{"compound": "LaAuGe", "space_group": "P-6m2", "method": "DFT (PBEsol)", "density of states within about 0.2 eV of the Fermi level [states/eV per atom]": 0.710, "mean Fermi velocity [10⁵ m/s]": 3.139}
{"compound": "GeSi3Sn2", "space_group": "P3m1", "system": "biaxially strained by -1.5% in the (0001) plane", "method": "vdW-DF3-opt2", "density of states within about 0.2 eV of the Fermi level [states/eV per atom]": 0.028, "energy relative to the unstrained cell [meV/atom]": 5.435, "mean in-plane stress, positive in tension [GPa]": -2.226}
{"compound": "Y2LaInO", "space_group": "P4/mmm", "system": "on the lattice of Y2ScInO", "method": "r2SCAN+D3(BJ)-ATM", "density of states within about 0.2 eV of the Fermi level [states/eV per atom]": 0.469}
{"compound": "CuNiSb2Sr2", "space_group": "P-6m2", "system": "biaxially strained by -2.4% in the (0001) plane", "method": "HSE06 hybrid DFT", "density of states within about 0.2 eV of the Fermi level [states/eV per atom]": 0.191, "energy relative to the unstrained cell [meV/atom]": 15.51, "mean in-plane stress, positive in tension [GPa]": -4.219}
{"compound": "LaCu2Pt3", "space_group": "Cmmm", "method": "r2SCAN meta-GGA", "density of states within about 0.2 eV of the Fermi level [states/eV per atom]": 0.417, "Drude plasma energy (mean over directions) [eV]": 4.662, "resistivity times mean free path, ρλ (mean over directions) [10⁻¹⁶ Ω m²]": 14.38}
{"compound": "PtSnTe6Zr", "space_group": "Cm", "method": "r2SCAN meta-GGA", "density of states within about 0.2 eV of the Fermi level [states/eV per atom]": 0.127}
{"compound": "Mg2Sn2Sr", "space_group": "I4/mmm", "system": "ε_[110] = +2.4%, uniaxial", "method": "DFT (PBEsol)", "density of states within about 0.2 eV of the Fermi level [states/eV per atom]": 0.368, "energy relative to the unstrained cell [meV/atom]": 1.989, "uniaxial stress, positive in tension [GPa]": 0.977}
{"compound": "PdAuAgIn2", "space_group": "P3m1", "method": "DFT (PBEsol)", "density of states within about 0.2 eV of the Fermi level [states/eV per atom]": 0.388, "elastic constant C11 [GPa]": 131.1, "elastic constant C12 [GPa]": 108.6, "elastic constant C13 [GPa]": 70.11, "elastic constant C33 [GPa]": 175.4, "elastic constant C44 [GPa]": 25.58}